Computed values

1. ZnHg3Te4 (space group P-43m): DFT (LDA) E$_{f}$ -0.20 eV atom⁻¹
2. ScBN2 (space group R3), on the lattice of AlBN2: PBE+D3(BJ) directional harmonic mean hole mass ⟨1/m$_{h}$*⟩⁻¹ 1.216 m_0
3. ice VIII (dihydrogen monoxide) (space group I4$_{1}$/amd), ε$_{biax}$ = +0.5% in the (001) plane: GW (G0W0@PBE) theoretical minimum vertical band gap 8.863 eV [experiment: unstrained H2O (ice, P63/mmc): optical gap 7.4 eV (ultraviolet absorption edge)]
4. Ni3Fe6SmGd2 (space group #166): PBE+U volume per atom 15.5 A^3/atom
5. TaNb3C4 (space group Pmmm), on the lattice of TaNb3N4: DFT (PBEsol) electronic DOS in a window of about ±0.2 eV centered on the Fermi energy 0.323 states/eV per atom
6. IrCoAl$_{4}$ (space group Cmmm), +1.5% strain applied along the [100] axis: DFT (r2SCAN) electronic DOS in a window of about ±0.2 eV centered on the Fermi energy 0.352 states/eV per atom
7. thallium(I) hexafluoroarsenate (TlAsF$_{6}$) (space group R$\bar{3}$): r2SCAN+rVV10+SOC volume per atom 14.4 A^3/atom
8. tin(IV) oxide (SnO$_{2}$) (space group P4$_{2}$/nmc): r2SCAN+SOC effective mass of electrons 0.18 m_0 [experiment: SnO2 (P42/mnm): electron mass 0.3 m_e (density-of-states)]
9. SnSi$_{3}$ (space group Pmn2$_{1}$), strained +5.4% in shear between [010] and [100]: GFN1-xTB (tight binding) strain-induced change in total energy 4.707 meV atom⁻¹, shear stress τ 1.141 GPa
10. Ba$_{2}$ZrTiO$_{6}$ (space group Fm$\bar{3}$m), ε$_{biax}$ = +1% in the (001) plane: PET-OMat-S (machine-learned potential) strain-induced change in total energy 2.612 meV atom⁻¹, direction-averaged in-plane stress σ$_{ip}$ (positive for tension) 2.926 GPa
11. WMo$_{3}$Te$_{8}$ (space group P$\bar{6}$m2): rVV10 E$_{f}$ -0.13 eV atom⁻¹
12. Sr$_{2}$TaSnO$_{6}$ (space group P4/mmm), 2.5 GPa: DFT (PBE) electronic DOS in a window of about ±0.2 eV centered on the Fermi energy 0.147 states/eV per atom